{"compound": "H2BPO5", "space_group": "P1", "system": "(-111) surface", "method": "r2SCAN+rVV10", "surface energy [J/m²]": 0.74}
{"compound": "Mg13Cd4Al12", "space_group": "I-43m", "system": "(310) surface", "method": "GGA-PBEsol", "surface energy [J/m²]": 0.82}
{"compound": "La4O5Te", "space_group": "I-4", "system": "(120) face", "method": "r²SCAN", "remark": "may be polar", "surface energy [J/m²]": 0.91}
{"compound": "Na3LiMo6Se8", "space_group": "P-1", "system": "(01-1) face", "method": "r²SCAN", "surface energy [J/m²]": 0.43}
{"compound": "MgMnTeO6", "space_group": "P312", "system": "(0001) face", "method": "r2SCAN+U", "surface energy [J/m²]": 0.86}
{"compound": "Ca5YGe3", "space_group": "Cccm", "system": "(131) surface", "method": "r²SCAN", "surface energy [J/m²]": 0.61}
{"compound": "Ag16Ga8AlB7O32", "space_group": "I-4", "system": "(103) face", "method": "r²SCAN", "remark": "may be polar", "surface energy [J/m²]": 1.08}
{"compound": "RbNaSr3Ir8Si8", "space_group": "I4mm", "system": "(001) face", "method": "r2SCAN+rVV10", "surface energy [J/m²]": 0.20}
{"compound": "Aurivillius-phase Bi2W2O9", "space_group": "Pbcn", "system": "(110) face", "method": "r²SCAN", "remark": "perhaps lowered by a distortion", "surface energy [J/m²]": 0.63}
{"compound": "Li3TlTiSe4", "space_group": "Pnma", "system": "(101) surface", "method": "r2SCAN+rVV10", "surface energy [J/m²]": 0.29}
{"compound": "Th2CSb", "space_group": "R-3m", "system": "(10-14) face", "method": "r2SCAN+rVV10", "surface energy [J/m²]": 0.90}
{"compound": "Ni2Cu10AgAu11", "space_group": "P4/mmm", "system": "(001) surface, no spin", "method": "r²SCAN", "surface energy [J/m²]": 0.93}
{"compound": "K3La(O2)3", "space_group": "P2_13", "system": "(100) face", "method": "r²SCAN", "surface energy [J/m²]": 0.42}
{"compound": "tetragonal PbVO3", "system": "(201) face", "method": "r²SCAN", "remark": "may be polar", "surface energy [J/m²]": 0.80}
{"compound": "Zr3Ag2Al", "space_group": "P4/mmm", "system": "(110) face", "method": "r²SCAN", "surface energy [J/m²]": 1.62}
{"compound": "Li2ZnF4", "space_group": "Fd-3m", "system": "(210) face", "method": "r²SCAN", "surface energy [J/m²]": 0.69}